Simulation summary

r2SCAN gives BaLaFeSbO6 (Cm) a ⟨d⟩ from the Sb site to its 6 NNs of 1.999 Å.